Calculated properties

| formula | symmetry | functional | energy of formation [eV/atom] | experimental value |
|---|---|---|---|---|
| Ti7WCu8P12 | Pm | r2SCAN meta-GGA | -0.7 | - |
| AcPt2As2 | Pnma | r2SCAN meta-GGA | -1.0 | - |
| scheelite-type BaWO4 | I41/a | r2SCAN meta-GGA | -2.9 | formation enthalpy -402 kcal/mol (298 K) |
| Sr6Ru5O18 | P3 | r2SCAN meta-GGA | -2.1 | - |
| Co3IrGe3Sb6Se3 | R3 | r2SCAN+rVV10 | -0.2 | - |
| LaIr2O6 | P-31m | r2SCAN meta-GGA | -1.7 | - |
| Ti3O5 | C2/m | r2SCAN meta-GGA | -3.2 | Ti3O5 (monoclinic, C2/m): formation enthalpy -2461 kJ/mol, or -3.188 eV/atom (298 K) |
| HfTi2SiC2 | P63/mmc | r2SCAN meta-GGA | -0.9 | - |
| Ba4HfTi3O12 | I4mm | r2SCAN+rVV10 | -3.5 | - |
| Li2MnSc2O5 | C2/m | r2SCAN+U | -3.0 | - |
| CaSc2Te4 | P2/m | r2SCAN+rVV10 | -1.6 | - |
| cubic perovskite strontium titanate | - | r2SCAN+rVV10 | -3.5 | formation enthalpy -1672.4 kJ/mol, or -3.4666 eV/atom (298 K) |
| Na2Ti4O9 (sodium tetratitanate) | P-3c1 | r2SCAN+rVV10 | -3.1 | - |
| La6Zn2O6Te2Se3 | Imm2 | r2SCAN meta-GGA | -2.8 | - |
| Ca3MgSnTe5 | R-3m | r2SCAN+rVV10 | -1.4 | - |
| Sr2CoNbO6 | Fm-3m | r2SCAN meta-GGA | -2.8 | - |